Simulation summary

* Al4Se3SCl4 in P1, triclinic: rMS-RPBEl (remark: doubtful: it includes the strain energy of another functional's geometry) ΔH_mix relative to AlSCl (C2/m) and AlSeCl (C2/m) 0.949 meV per atom